First-principles data

Task: estimate the HSE06 result for nitrogen incorporated on the sulfur sublattice (5-fold site) in Mn₂SnS₄ (Cmmm) (substitution level 1/16) (remark: doubtful: it includes the strain energy of another functional's geometry).
Answer: substitution energy 3.57 eV

Task: estimate the PET-OMAD-S (machine-learned potential) result for indium incorporated on the cadmium sublattice in CdHg₂Zn₂S₅ (R3m) (substitution level 1/4).
Answer: substitution energy 0.11 eV

Q: What does r²SCAN+rVV10 give for cadmium incorporated on the indium sublattice in TaRu₂In (P4/mmm) (substitution level 1/8)?
A: The substitution energy is 0.21 eV.

Task: estimate the PET-MAD-S 1.6 (machine-learned potential) result for germanium incorporated on the gold sublattice in TiAu₄ (C2/m) (substitution level 1/24).
Answer: substitution energy 0.90 eV

Q: What does PBEsol give for Bi substituting for Cu in LaCuO3 (R-3c) (1 in 8) (remark: doubtful)?
A: The substitution energy is -0.19 eV.

Task: estimate the PBEsol result for silicon incorporated on the gallium sublattice in GaAl₂BAs₄ (R3m) (substitution level 1/4) (remark: doubtful).
Answer: substitution energy 1.05 eV

Task: estimate the r²SCAN+rVV10 result for selenium incorporated on the boron sublattice in YNi₃AuB (P3̄1m) (substitution level 1/6).
Answer: substitution energy 1.64 eV

Task: estimate the HSE06 result for sulfur incorporated on the chlorine sublattice (site 1 of 2) in Na₂CdSnCl₆ (R3) (substitution level 1/24).
Answer: substitution energy 2.25 eV

Task: estimate the SevenNet-0 (machine-learned potential) result for phosphorus incorporated on the mercury sublattice in stannite Cu₂HgSnTe₄ (substitution level 1/4).
Answer: substitution energy 1.16 eV

Q: What does PET-OMAD-S (machine-learned potential) give for niobium incorporated on the platinum sublattice in TiSnPt₂Se₈ (P1̄) (substitution level 1/4) (remark: doubtful: it includes the strain energy of another functional's geometry)?
A: The substitution energy is -0.43 eV.

Q: What does MACE-MPA-0 (machine-learned potential) give for copper incorporated on the calcium sublattice (next to 5 Br and 1 Cl) in ordered CaBr₁.₅Cl₀.₅ (Pm) (substitution level 1/8)?
A: The substitution energy is 5.65 eV.

Q: What does PET-OMat-S (machine-learned potential) give for tellurium incorporated on the selenium sublattice (site 1 of 4) in GeBi₄Se₇ (P3̄m1) (substitution level 1/21) (remark: doubtful: it includes the strain energy of another functional's geometry)?
A: The substitution energy is 0.51 eV.